{"formula": "antiperovskite Ce₃AlN", "xc": "DFT-r2SCAN", "magnetisation [T]": 0.26, "spin polarisation at Fermi level [%]": 58}
{"formula": "RbWBr₆", "sg": "C2/c, monoclinic", "xc": "r2SCAN+U+rVV10", "hole mass (at 3° from c) [m_e]": 1.5, "hole mass (along b) [m_e]": 2.0, "hole mass (at 3° from the normal to the bc plane) [m_e]": 6.0}
{"formula": "Mn2AsO6", "sg": "P321", "xc": "DFT-HSE06", "calculated least direct gap [eV]": 0.84}
{"formula": "La₂Rh₃As", "sg": "R3̄m, rhombohedral", "xc": "DFT-r2SCAN", "interband ε2 (3 eV)": 15, "interband ε2 (5 eV)": 9.4}
{"formula": "MnAl₂AsO₈", "sg": "Cmmm, orthorhombic", "xc": "r2SCAN+U", "unscreened plasma energy of free electrons [eV]": 1.53, "least unscreened plasma energy over polarisations [eV]": 1.06, "lowest plasmon [eV]": 1.14, "width of clear window above plasmon [eV]": 0.00, "sunlight absorbed by an opaque piece [%]": 82, "daylight through a 10 nm film [%]": 89}
{"formula": "KRhP4O12", "sg": "C2/m", "xc": "DFT-r2SCAN", "energy above hull [meV/atom]": 0.0, "cohesive energy [eV/atom]": 5.13, "density [g/cm³]": 2.89}
{"formula": "TlV₂Br₆", "sg": "C2/m, monoclinic", "xc": "r2SCAN+U+rVV10", "sizes of spin moments (with spin-orbit coupling, V) [μB]": 2.27, "net spin moment (with spin-orbit coupling) [μB per formula unit]": 5.00}
{"formula": "BaCaPt2", "sg": "P-6m2", "xc": "DFT-r2SCAN", "unscreened plasma energy of free electrons [eV]": 2.19, "least unscreened plasma energy over polarisations [eV]": 1.90, "lowest plasmon [eV]": 7.40, "sunlight absorbed by an opaque piece [%]": 57, "daylight through a 10 nm film [%]": 59, "width of hyperbolic range [eV]": 0.00}